Computed values

Within r2SCAN+rVV10, a metal-ferroelectric-metal stack of (111)-oriented Pca2_1 Hf0.5Zr0.5O2 and Ir(111) electrodes at zero bias (6 cation planes thick, ordered alloy, fcc Ir strained to fit the film, abrupt single-domain model, polarization counted from cubic fluorite, with 1/2 O added for each outermost cation at its top interface, polarized toward the top interface, at the interface that the polarization points toward) (remark: not checked against measurements) is found to have an areal density of contacts between zirconium in the film and iridium in the electrode of 13.3 per nm², a shortest Zr(film)–Ir(electrode) distance of 3.27 Å and an average Zr(film)–Ir(electrode) contact distance of 3.46 Å.